Simulation summary

the aqueous equilibrium [Cr(H2O)6]³⁺ + Br⁻ ⇌ [CrBr(H2O)5]²⁺ + H2O by ωB97M-V/C-PCM//B3LYP-D4 with no outer waters (remark: the same calculation in ωB97M-V/SMD missed its lab check) => log10 of the stability constant at 25 °C 10.5
[Fe(CN)(H₂O)₅]²⁺ + CN⁻ = [Fe(CN)₂(H₂O)₄]⁺ + H₂O (aqueous), ligand, in any protonation state: cyanide by PBE0-D3(BJ)/SMD//B3LYP-D4 with no outer waters (remark: the same calculation in ωB97M-V/SMD missed its lab check; the method's mean absolute error on like measurements is 10.0 log units) => log10 of the stability constant at 25 °C 7.9
reaction [Cu(C₂H₈N₂)₂(H₂O)₂]²⁺ + C₂H₈N₂ ⇌ [Cu(C₂H₈N₂)₃]²⁺ + 2 H₂O in aqueous solution, ligand, in any protonation state: ethylenediamine by PBE0-D3(BJ)/SMD//B3LYP-D4 with no outer waters (remark: the same calculation in ωB97M-V/SMD missed its lab check; the method's mean absolute error on like measurements is 10.0 log units) => log10 of the stability constant at 25 °C 2.4